DFT results

Calculations on a two-dimensional SnTe monolayer with the SnS-type lattice (at -4% biaxial strain, relaxed from a polar start) with DFT (LDA) (remark: not checked against measurements; it has no polar well) yield a lattice parameter (armchair) of 4.258 Å, a lattice constant along the zigzag direction of 4.259 Å, a thickness measured from the bottom atomic plane to the top atomic plane of 3.29 Å, an off-center displacement of the metal ions along the armchair axis of 0.000 Å, a 2D stress σ along the armchair direction (σ > 0 for tension) of -3.99 N/m and a σ_zigzag (2D, tension positive) of -3.99 N/m. Calculations on a two-dimensional GeSe monolayer with the SnS-type lattice (at -2% strain along the armchair axis with the other axis held, relaxed from a polar start) with DFT-r2SCAN (remark: not checked against measurements) yield a lattice parameter (armchair) of 4.658 Å, a lattice constant along the zigzag direction of 3.753 Å, a thickness measured from the bottom atomic plane to the top atomic plane of 2.60 Å, an off-center displacement of the metal ions along the armchair axis of 0.598 Å, a 2D polarisation P∥ parallel to the layer of 504 pC/m and an effective charge from the dipole moment per metal atom divided by its polar displacement of 4.6 e.